We ran PBE+D3 on chalcopyrite silver aluminum telluride and found that its electron effective mass is 0.12 m₀.

We ran DFT-PBEsol on NaCl-type barium telluride (+2% biaxial strain in the (110) plane, other dimensions held) (remark: doubtful) and found that its electron effective mass is 0.36 m₀.

When GaAl2BN4 (space group I-42m) (+1.6% biaxial strain in the (100) plane, other dimensions held) is calculated with revTPSS, the electron effective mass is 0.41 m₀.

We ran GLLB-SC on ferroelectric sodium nitrite (-0.5% biaxial strain in the (010) plane) and found that its electron effective mass is 4.02 m₀.

When aluminum nitride is calculated with PW91, the electron effective mass is 0.30 m₀.

When AgNCO (space group R3m) (on the lattice of NaNCO) is calculated with DFT-r2SCAN, the electron effective mass is 0.63 m₀.

Experiment gives ZnO (wurtzite, P63mc) an electron mass of 0.27 m_e. We ran DFT-PBEsol on rock-salt ZnO (space group Fm-3m) and found that its electron effective mass is 0.18 m₀.

When MgZnO2 (space group P-6m2) (-2% biaxial strain in the (0001) plane) is calculated with optB88-vdW, the electron effective mass is 0.25 m₀.

We ran r²SCAN+SOC on antifluorite Li2Se (space group Fm-3m) (at 4 GPa) and found that its electron effective mass is 0.36 m₀.

Measurements on ZnTe (F-43m) find an electron mass of 0.12 m_e (average weighted mass). We ran DFT (LDA) on zinc telluride and found that its electron effective mass is 0.09 m₀.

When rock-salt NaCl (space group Fm-3m) is calculated with DFT (LDA), the electron effective mass is 0.37 m₀.

In the lab, unstrained CdTe (F-43m) shows an electron mass of 0.11 m_e (298 K). When cadmium telluride (+3% uniaxial strain along [001], other dimensions held) is calculated with DFT-PBE, the electron effective mass is 0.05 m₀.